Computed values

[ωB97X-D3(BJ)] gaseous Ni(CH3CH(CH3)O)(tmeda)Cl, tmeda: tetramethylethylenediamine: μ = 6.50 D
[PBEsol on r²SCAN geometries] La interstitial in a-Cu50Ta50, geometry-optimized from the largest cavities, site average (remark: the same calculation in r2SCAN missed its lab check; a learned potential made the glass; other atoms move most in some hops; single hops understate the barrier to diffusion): lowest barrier for a single hop = 1.33 eV